MS2 run on rhombohedral CsLiTlBi (R3m, #160) finished: electron effective mass = 0.26 m_e
EV93 run on monoclinic Ge2H2Cl4 (P2_1/c, #14) finished: electron effective mass = 3.08 m_e
GLLB-SC run on Pb2Ti4O9F2 (C2/m), +1% biaxial strain in the (010) plane finished: electron effective mass = 1.96 m_e
DFT-PBEsol run on Ag3AsS3Te (R3m) finished: electron effective mass = 0.79 m_e
vdW-DF-C09 run on WMoO6 (R3m) finished: electron effective mass = 0.84 m_e
DFT (LDA) run on N (Immm), at 1.5 GPa finished: electron effective mass = 1.83 m_e
DFT (LDA) run on triclinic C9H7N5 (P-1, #2) finished: electron effective mass = 3.07 m_e
DFT-PBEsol run on B3 BeSe, (111) biaxial strain, ε = -2% finished: electron effective mass = 0.33 m_e
DFT-r2SCAN run on hexagonal Ba4Ta2O9 (P6_3/m, #176) finished: electron effective mass = 0.96 m_e
DFT-r2SCAN run on lime (CaO), (110) biaxial strain, ε = -3.6% finished: electron effective mass = 0.55 m_e [observed: unstrained CaO (phase not stated): electron mass 0.5 m_e (700 K, Hall mobility)]
vdW-DF-cx run on orthorhombic ScAgZrSe4 (Imma, #74) (remark: doubtful: the gap is so narrow that the bands may be inverted) finished: electron effective mass = 0.21 m_e
DFT-r2SCAN run on SiClF3 (Cmc21), at 3 GPa finished: electron effective mass = 0.54 m_e